1. Hf2Zr2PtCu intermetallic (space group Pm): MACE-MPA-0 (machine-learned potential) cell volume per atom 19.5 Å³ per atom
2. Ag5Cu4 intermetallic (space group I4mm), neutral Ag-site vacancy (site 4 of 5), 36 atoms per supercell: r²SCAN mean outward displacement of first-shell atoms from the defect site -0.084 Å, max. displacement of host atoms 0.253 Å
3. Sr2CuO2ClBr (space group I4mm): MACE-MPA-0 (machine-learned potential) incompressibility 49 GPa
4. Ga4AlInPAs5 (space group Cm): TPSS electron effective mass m* 0.05 m_0
5. InBi2S4I(010) (space group C2/m), 5.9 Å slab: GGA-PBEsol E_vac − E_CBM 4.30 eV
6. scandium telluride Sc3Te4 (space group C2/m), (001) surface, 6.3 Å slab: EV93 calculated electronic band gap 0.00 eV
7. Nb7Rh intermetallic (space group R-3m), neutral Nb-site vacancy (site 1 of 3), 32 atoms per supercell: GGA-PBEsol density of states within about 0.4 eV of the Fermi energy 0.950 states/eV per atom
8. Ag2ZnSiS4 (space group Pc), As substituting for S (site 2 of 4), 1 in 16: OFR2 (remark: doubtful: it includes the strain energy of another functional's geometry) substitution energy 1.92 eV
9. RbLiAg2Br4 (space group I222), Cd substituting for Ag, 1 in 8: r²SCAN+D3(BJ)-ATM total magnetization of the cell 1 Bohr magnetons, largest single-site spin moment (m_max) 0.277 Bohr magnetons
10. RbGeFBr2 (space group P21/m), neutral Br-site vacancy, 40 atoms per supercell: DFT-LDA total magnetization of the cell 1 Bohr magnetons, largest single-site spin moment (m_max) 0.772 Bohr magnetons
11. chromium titanium niobium nitride CrTi2NbN4 (space group P2/m), Mo at the Nb position, substitution level 1/4: r²SCAN density of states within about 0.4 eV of the Fermi energy 0.424 states/eV per atom, DOS spin polarization near E_F 3.11 %, total magnetization of the cell 9.327 Bohr magnetons, largest single-site spin moment (m_max) 2.337 Bohr magnetons
12. Sn5Ge5Si2 (space group Cm), neutral Si-site vacancy (site 2 of 2), 36 atoms per supercell: HSEsol (remark: doubtful: a label or description may not fit the structure that was computed) density of states within about 0.4 eV of the Fermi energy 0.157 states/eV per atom
13. Ta2NbW5 intermetallic (space group I4/mmm), (100) surface, 11.3 Å slab: rev-vdW-DF2 vacuum work function 4.99 eV
14. Rb2K2LiAgAs2 (space group P-1): r²SCAN cell volume per atom 31.4 Å³ per atom
15. Cr4Fe5 intermetallic (space group I4/mmm): mBEEF (remark: doubtful: it includes the strain energy of another functional's geometry) formation energy 0.18 eV/atom
16. ZnLaPS(11-20) (space group R-3m), 6.5 Å slab: r²SCAN+SOC (remark: doubtful: it includes the strain energy of another functional's geometry) surface energy per unit area 0.57 J/m²